Relaxed structures from a DFT study of S on C's site at the C core of the 30° Shockley partial in SiC (F-43m)

They can include metastable forms and reference structures, such as a clean host or a free molecule. Learned potentials proposed many of the starting structures, and made any amorphous part.

The defect in the dipole's cell (C287SSi288, charge +2), relaxed in r2SCAN:
576
Lattice="16.4965 -15.1155 0.7512 15.6266 15.1155 -0.6638 0 0 12.3218" pbc="T T T"
C 9.61 7.23 -0.267
Si 20.344 5.342 -0.167
C 20.323 7.222 -0.173
Si 11.411 7.857 -0.186
Si 22.093 7.851 -0.23
C 11.424 9.748 -0.165
C 16.857 2.196 -0.052
Si 13.291 2.826 -0.089
Si 18.622 2.829 -0.078
C 13.23 4.71 -0.139
C 18.575 4.712 -0.123
Si 15.013 5.337 -0.119
C 14.989 7.222 -0.131
Si 16.769 7.844 -0.128
C 16.768 9.731 -0.105
Si 18.542 10.344 -0.128
Si 13.22 10.37 -0.107
C 18.556 12.233 -0.079
Si 11.676 0.295 0.044
Si 16.94 0.311 0.034
C 13.267 12.261 -0.037
Si 15.062 12.895 -0.02
C 9.973 -0.363 0.119
Si 9.996 -2.26 0.225
Si 20.633 -2.186 0.182
C 22.52 -5.333 0.323
C 8.28 -3.009 0.344
C 24.322 -2.761 0.336
C 6.464 -5.396 0.448
Si 8.258 -4.833 0.358
Si 24.316 -4.678 0.39
Si 4.687 -2.291 0.513
C 4.702 -0.385 0.602
Si 26.149 -2.173 0.654
Si 3.021 0.296 0.725
C 31.681 -0.322 0.841
Si 4.91 2.903 0.753
Si 29.922 0.316 0.895
C 3.2 2.201 0.896
C 26.303 -0.286 0.955
Si 26.521 2.893 1.137
C 5.088 4.726 1.051
C 7.384 -0.534 1.231
C 26.545 4.765 1.169
Si 6.914 5.33 1.185
Si 8.714 7.881 1.244
C 8.82 2.147 1.331
C 24.752 2.346 1.257
C 10.538 4.706 1.336
Si 22.996 5.384 1.286
C 22.985 7.253 1.294
Si 10.62 2.816 1.383
Si 21.274 2.843 1.402
C 15.908 4.71 1.429
C 21.237 4.727 1.365
Si 12.333 5.341 1.385
Si 17.684 5.337 1.418
C 12.31 7.228 1.369
C 17.66 7.221 1.407
Si 19.435 7.842 1.378
Si 14.1 7.853 1.407
C 14.107 9.742 1.433
C 19.43 9.728 1.396
Si 15.891 10.365 1.447
C 23.088 -0.311 1.493
C 14.188 2.195 1.477
C 19.518 2.204 1.467
Si 15.961 2.825 1.477
C 15.932 12.259 1.507
Si 17.713 12.883 1.492
C 12.527 -0.325 1.623
C 17.846 -0.318 1.586
Si 9.014 0.255 1.582
Si 14.287 0.309 1.586
Si 19.602 0.32 1.553
Si 24.727 0.528 1.593
C 14.399 -12.903 1.693
Si 16.173 -12.27 1.671
C 16.228 -10.382 1.731
Si 18.004 -9.747 1.741
Si 16.219 -4.717 1.741
C 16.173 -2.833 1.691
Si 12.614 -2.212 1.708
Si 17.943 -2.201 1.687
Si 12.687 -9.737 1.779
C 12.69 -7.856 1.797
C 18.03 -7.862 1.767
Si 14.462 -7.23 1.766
Si 19.813 -7.228 1.803
C 14.446 -5.347 1.754
C 19.81 -5.344 1.785
Si 10.89 -4.739 1.815
Si 21.597 -4.708 1.833
C 10.856 -2.853 1.78
C 21.557 -2.823 1.767
Si 7.382 -2.353 1.829
Si 23.334 -2.158 1.788
C 23.416 -7.889 1.927
Si 9.137 -7.254 1.895
C 9.126 -5.383 1.906
C 25.22 -5.33 1.968
Si 5.577 -4.781 2.004
C 5.588 -2.891 2.026
Si 5.755 -0.05 2.049
Si 27.028 -4.724 2.114
C 27.065 -2.834 2.189
Si 28.881 -2.216 2.263
C 2.188 -0.325 2.271
Si 0.431 0.313 2.324
C 29.029 -0.322 2.415
Si 27.294 0.324 2.504
S 6.019 2.13 2.521
C 27.377 2.224 2.646
Si 25.66 5.383 2.731
Si 23.891 2.946 2.826
C 7.84 4.692 2.787
C 23.878 4.799 2.815
C 9.618 7.244 2.815
C 22.165 2.223 2.942
Si 8.13 2.852 2.86
C 13.229 4.709 2.944
Si 20.346 5.345 2.913
Si 9.653 5.359 2.852
C 20.326 7.228 2.907
Si 11.418 7.867 2.896
Si 22.096 7.86 2.85
C 11.424 9.756 2.916
Si 22.224 0.332 3.043
C 11.5 2.187 2.978
C 16.86 2.198 3.028
Si 13.289 2.823 2.998
Si 18.624 2.83 3.002
C 18.577 4.714 2.957
Si 15.014 5.337 2.963
C 14.991 7.224 2.95
Si 16.773 7.848 2.953
C 16.777 9.738 2.976
Si 13.219 10.374 2.976
Si 18.555 10.353 2.956
C 18.592 12.25 3.005
C 13.259 12.265 3.047
C 15.194 -0.32 3.131
C 20.487 -0.311 3.121
Si 11.6 0.301 3.139
Si 16.949 0.312 3.113
Si 15.053 12.895 3.063
C 17.057 -12.905 3.202
Si 18.834 -12.263 3.215
C 13.512 -2.84 3.247
Si 15.274 -2.205 3.219
C 9.793 -0.343 3.222
Si 13.523 -12.265 3.252
C 13.566 -10.376 3.304
C 18.9 -10.382 3.285
Si 15.34 -9.746 3.282
Si 20.68 -9.748 3.34
C 15.353 -7.86 3.303
Si 11.802 -7.237 3.349
Si 17.13 -7.23 3.303
C 11.786 -5.357 3.341
C 17.12 -5.345 3.29
Si 13.553 -4.723 3.295
Si 18.899 -4.714 3.307
C 18.854 -2.831 3.252
Si 9.953 -2.227 3.315
Si 20.629 -2.192 3.267
C 10.033 -7.867 3.409
C 20.721 -7.864 3.358
Si 22.516 -7.232 3.437
C 22.522 -5.331 3.402
C 8.185 -2.824 3.449
C 24.331 -2.751 3.413
C 6.457 -5.376 3.531
Si 8.222 -4.75 3.452
Si 24.319 -4.674 3.47
Si 4.751 -2.286 3.633
Si 26.179 -2.185 3.732
C 4.937 -0.378 3.709
Si 3.129 0.291 3.806
C 31.653 -0.322 3.928
C 26.42 -0.319 4.047
Si 29.9 0.317 3.986
Si 24.773 0.527 3.958
C 3.237 2.201 4.004
Si 26.535 2.901 4.222
C 5.097 4.745 4.151
C 24.781 2.341 4.343
Si 4.94 2.914 4.281
C 26.551 4.77 4.25
Si 6.921 5.34 4.295
Si 8.715 7.885 4.33
C 10.536 4.703 4.423
C 21.236 4.728 4.446
Si 22.994 5.387 4.373
C 12.31 7.228 4.449
C 22.984 7.256 4.374
C 8.807 2.142 4.465
C 19.514 2.204 4.548
Si 10.619 2.812 4.505
Si 21.27 2.845 4.485
C 15.91 4.711 4.51
Si 12.333 5.34 4.47
Si 17.684 5.337 4.498
C 17.66 7.221 4.489
Si 19.435 7.843 4.46
Si 14.1 7.853 4.488
C 14.108 9.742 4.512
C 19.43 9.726 4.481
Si 15.893 10.366 4.526
C 23.198 -0.274 4.598
Si 14.292 0.309 4.649
Si 19.591 0.32 4.643
C 14.192 2.196 4.558
Si 15.964 2.826 4.557
C 15.933 12.259 4.582
Si 17.714 12.887 4.569
C 12.536 -0.327 4.672
C 17.838 -0.318 4.671
C 14.391 -12.902 4.773
Si 16.168 -12.268 4.754
C 16.226 -10.38 4.813
Si 18.003 -9.743 4.828
C 18.03 -7.859 4.848
Si 14.463 -7.229 4.848
C 14.446 -5.346 4.837
Si 16.219 -4.717 4.822
C 10.858 -2.858 4.837
C 16.172 -2.833 4.774
C 21.574 -2.809 4.846
Si 12.615 -2.215 4.776
Si 17.941 -2.201 4.769
Si 8.952 0.251 4.833
Si 12.691 -9.734 4.861
C 12.692 -7.854 4.88
Si 19.814 -7.225 4.885
C 19.814 -5.339 4.864
Si 10.892 -4.741 4.883
Si 21.604 -4.7 4.913
Si 23.364 -2.139 4.875
C 23.418 -7.882 5.005
Si 9.137 -7.255 4.957
C 9.128 -5.385 4.954
C 25.22 -5.327 5.049
Si 5.576 -4.782 5.101
C 5.581 -2.908 5.15
Si 7.341 -2.302 5.097
Si 27.027 -4.723 5.201
C 27.061 -2.833 5.283
C 2.198 -0.326 5.318
Si 28.875 -2.209 5.352
Si 0.439 0.312 5.382
Si 5.722 0.278 5.37
C 29.005 -0.315 5.518
Si 27.247 0.336 5.604
C 5.959 2.18 5.634
C 7.348 -0.482 5.675
C 27.376 2.229 5.732
Si 25.656 5.386 5.811
Si 7.818 2.779 5.905
Si 23.896 2.905 5.894
C 7.814 4.679 5.863
C 23.881 4.777 5.89
Si 9.62 5.334 5.936
C 9.612 7.233 5.895
Si 22.095 7.853 5.932
C 22.162 2.224 6.017
C 13.232 4.712 6.026
C 18.576 4.713 6.039
Si 15.015 5.339 6.044
Si 20.344 5.343 5.995
C 14.991 7.225 6.031
C 20.324 7.224 5.988
Si 16.771 7.848 6.034
Si 11.412 7.859 5.977
C 11.425 9.75 5.996
Si 18.548 10.355 6.037
Si 22.259 0.343 6.105
C 11.521 2.187 6.065
C 16.858 2.197 6.11
Si 13.295 2.828 6.082
Si 18.623 2.829 6.084
C 16.773 9.736 6.057
Si 13.221 10.371 6.055
C 18.567 12.245 6.086
C 13.267 12.262 6.124
Si 15.062 12.895 6.142
C 15.177 -0.319 6.215
C 20.504 -0.304 6.185
Si 11.681 0.297 6.211
Si 16.94 0.311 6.195
C 17.048 -12.906 6.279
Si 13.521 -12.266 6.337
Si 18.82 -12.268 6.314
C 13.502 -2.835 6.329
C 18.858 -2.829 6.33
Si 15.268 -2.204 6.3
Si 20.633 -2.186 6.343
C 9.983 -0.361 6.283
C 13.566 -10.376 6.385
C 18.9 -10.379 6.364
Si 15.339 -9.746 6.364
Si 20.684 -9.73 6.447
C 15.354 -7.86 6.383
C 20.718 -7.852 6.443
Si 11.798 -7.233 6.43
Si 17.131 -7.229 6.385
C 11.778 -5.351 6.422
C 17.122 -5.344 6.37
Si 13.548 -4.721 6.376
Si 18.901 -4.713 6.387
Si 9.994 -2.257 6.392
C 10.024 -7.854 6.489
Si 22.517 -7.229 6.52
C 22.52 -5.33 6.483
Si 8.255 -4.82 6.524
C 8.275 -2.994 6.516
C 24.322 -2.76 6.497
C 6.466 -5.395 6.612
Si 24.316 -4.676 6.553
Si 4.702 -2.245 6.706
Si 26.149 -2.172 6.815
C 4.731 -0.34 6.809
Si 3.041 0.314 6.902
C 31.68 -0.323 7.003
C 26.303 -0.286 7.116
Si 29.922 0.317 7.057
C 3.232 2.211 7.078
Si 5.048 2.828 7.173
C 5.096 4.719 7.228
Si 26.521 2.893 7.297
C 26.545 4.764 7.329
C 7.37 -0.499 7.416
C 24.751 2.347 7.418
Si 6.906 5.331 7.365
Si 22.997 5.384 7.447
Si 8.712 7.879 7.409
C 8.79 2.147 7.49
C 10.53 4.703 7.498
C 21.238 4.726 7.526
Si 12.324 5.337 7.549
C 12.307 7.226 7.53
C 22.986 7.252 7.454
Si 19.435 7.845 7.539
C 14.189 2.195 7.642
C 19.519 2.204 7.628
Si 10.579 2.814 7.559
Si 15.962 2.825 7.64
Si 21.274 2.844 7.563
C 15.909 4.71 7.591
Si 17.683 5.337 7.579
C 17.66 7.222 7.569
Si 14.097 7.852 7.569
C 14.106 9.741 7.594
C 19.432 9.728 7.558
Si 15.892 10.366 7.608
C 17.847 -0.318 7.747
C 23.088 -0.31 7.653
Si 9.006 0.266 7.738
Si 14.288 0.309 7.749
Si 19.603 0.32 7.714
C 15.931 12.258 7.668
Si 17.714 12.888 7.653
Si 16.168 -12.269 7.837
Si 17.943 -2.201 7.848
C 12.529 -0.325 7.786
Si 24.727 0.529 7.753
C 14.395 -12.903 7.854
C 16.226 -10.38 7.893
Si 12.687 -9.737 7.94
Si 18.004 -9.745 7.91
C 18.029 -7.859 7.929
Si 14.462 -7.229 7.927
C 14.446 -5.346 7.914
C 19.809 -5.34 7.946
Si 16.219 -4.716 7.901
C 10.857 -2.853 7.942
C 16.174 -2.833 7.851
C 21.557 -2.821 7.928
Si 12.614 -2.212 7.87
Si 23.334 -2.157 7.949
C 12.69 -7.856 7.958
Si 19.812 -7.223 7.969
Si 10.89 -4.738 7.976
Si 21.597 -4.706 7.995
Si 7.36 -2.309 7.996
C 23.416 -7.882 8.087
Si 9.137 -7.252 8.055
C 9.126 -5.381 8.066
C 25.221 -5.33 8.129
Si 5.577 -4.772 8.165
C 5.59 -2.895 8.191
Si 27.027 -4.724 8.276
Si 5.798 0.265 8.266
C 27.065 -2.834 8.35
Si 28.88 -2.216 8.424
C 2.185 -0.328 8.432
Si 0.433 0.313 8.485
C 29.028 -0.323 8.575
Si 27.293 0.323 8.664
C 5.992 2.149 8.668
C 27.375 2.224 8.807
C 7.814 4.665 8.936
Si 25.661 5.383 8.892
Si 7.823 2.749 8.952
Si 23.891 2.946 8.987
C 23.878 4.798 8.976
Si 9.614 5.326 9.01
C 9.609 7.228 8.975
Si 22.097 7.859 9.009
C 11.486 2.183 9.136
C 22.165 2.223 9.103
C 13.224 4.706 9.105
C 18.578 4.714 9.118
Si 15.009 5.335 9.123
Si 20.346 5.345 9.074
C 14.989 7.223 9.111
C 20.326 7.227 9.067
Si 16.771 7.848 9.113
Si 11.408 7.857 9.057
C 16.777 9.738 9.136
C 11.42 9.75 9.077
Si 13.216 10.371 9.136
Si 18.557 10.358 9.114
Si 22.225 0.332 9.204
C 16.862 2.197 9.189
Si 13.276 2.82 9.158
Si 18.625 2.83 9.163
C 13.257 12.262 9.207
C 18.598 12.255 9.163
Si 15.051 12.894 9.222
C 15.194 -0.321 9.293
C 20.487 -0.31 9.283
Si 11.592 0.3 9.299
Si 16.95 0.312 9.274
C 17.052 -12.905 9.361
Si 13.52 -12.265 9.413
Si 18.839 -12.271 9.372
C 18.9 -10.381 9.446
Si 15.337 -9.745 9.442
C 13.513 -2.841 9.408
C 18.854 -2.829 9.413
Si 15.275 -2.206 9.38
Si 20.629 -2.192 9.429
C 9.791 -0.344 9.38
C 13.564 -10.376 9.464
Si 20.691 -9.749 9.503
C 15.352 -7.859 9.464
C 20.718 -7.859 9.52
Si 11.802 -7.237 9.51
Si 17.129 -7.227 9.464
C 11.787 -5.358 9.501
C 17.119 -5.343 9.451
Si 13.554 -4.724 9.456
Si 18.899 -4.712 9.468
Si 9.948 -2.225 9.473
C 10.033 -7.868 9.568
Si 22.515 -7.23 9.597
C 22.522 -5.328 9.563
Si 8.22 -4.746 9.608
Si 24.319 -4.674 9.631
C 8.181 -2.822 9.606
C 24.331 -2.75 9.574
C 6.458 -5.38 9.689
Si 4.762 -2.256 9.772
Si 26.179 -2.185 9.893
C 4.942 -0.356 9.861
Si 3.135 0.297 9.957
C 31.649 -0.325 10.086
Si 29.898 0.317 10.146
Si 24.773 0.527 10.119
C 3.253 2.196 10.143
C 26.42 -0.319 10.208
Si 5.06 2.815 10.177
C 5.1 4.711 10.292
Si 26.535 2.901 10.383
C 26.55 4.77 10.411
Si 6.906 5.328 10.428
C 24.781 2.341 10.504
Si 22.994 5.387 10.534
C 22.984 7.254 10.534
Si 8.711 7.878 10.486
C 8.752 2.123 10.591
Si 10.563 2.798 10.639
Si 21.27 2.844 10.646
C 10.521 4.692 10.579
C 21.236 4.727 10.606
Si 12.32 5.331 10.627
C 12.304 7.221 10.609
C 17.659 7.219 10.649
Si 14.095 7.849 10.648
Si 19.433 7.84 10.619
C 19.428 9.722 10.64
C 14.189 2.193 10.714
C 19.515 2.204 10.709
Si 15.962 2.824 10.716
C 15.908 4.709 10.67
Si 17.683 5.335 10.658
C 14.105 9.739 10.672
Si 15.89 10.363 10.685
C 15.93 12.256 10.741
Si 17.711 12.884 10.719
C 12.534 -0.329 10.831
C 17.839 -0.318 10.833
C 23.198 -0.274 10.759
Si 14.29 0.307 10.809
Si 19.591 0.32 10.804
C 14.387 -12.903 10.933
Si 16.163 -12.268 10.908
C 16.172 -2.833 10.935
Si 12.614 -2.215 10.935
Si 17.941 -2.201 10.931
C 16.223 -10.379 10.972
Si 12.69 -9.734 11.022
Si 18.002 -9.742 10.98
C 12.691 -7.854 11.041
C 18.028 -7.857 11.008
Si 14.462 -7.229 11.01
Si 19.813 -7.221 11.041
C 14.446 -5.346 10.998
C 19.813 -5.336 11.025
Si 10.891 -4.743 11.042
Si 16.218 -4.716 10.984
C 10.858 -2.859 10.995
C 21.574 -2.809 11.008
Si 23.364 -2.139 11.036
Si 8.935 0.254 10.983
Si 9.138 -7.257 11.115
C 9.128 -5.389 11.11
Si 21.603 -4.699 11.074
C 23.416 -7.885 11.164
C 25.219 -5.331 11.21
Si 7.338 -2.315 11.249
Si 5.574 -4.788 11.252
C 5.578 -2.918 11.294
Si 27.025 -4.726 11.361
C 27.06 -2.835 11.444
Si 28.874 -2.211 11.512
C 2.19 -0.328 11.471
Si 0.433 0.31 11.536
Si 5.717 0.268 11.497
C 29.004 -0.316 11.679
C 5.949 2.169 11.74
C 7.338 -0.502 11.835
Si 27.247 0.336 11.765
C 27.376 2.229 11.894
Si 7.808 2.775 12.034
C 7.811 4.674 12.016
Si 25.656 5.385 11.972
Si 23.896 2.904 12.056
C 23.881 4.777 12.051
Si 9.618 5.33 12.088
C 11.515 2.183 12.205
C 22.162 2.224 12.179
C 20.504 -0.304 12.346
Si 22.259 0.343 12.266
C 17.046 -12.907 12.43
Si 18.818 -12.27 12.419
C 15.176 -0.32 12.375
Si 13.522 -12.266 12.497
C 13.566 -10.377 12.546
C 18.899 -10.382 12.516
Si 15.339 -9.746 12.523
C 15.354 -7.86 12.545
Si 17.131 -7.229 12.545
C 17.121 -5.345 12.532
Si 13.548 -4.721 12.537
Si 18.901 -4.713 12.548
C 13.501 -2.836 12.489
C 18.858 -2.829 12.492
Si 15.268 -2.205 12.461
Si 20.683 -9.734 12.554
C 20.718 -7.856 12.595
Si 11.797 -7.233 12.591
C 11.777 -5.351 12.583
C 10.024 -7.855 12.65
Si 22.516 -7.233 12.674
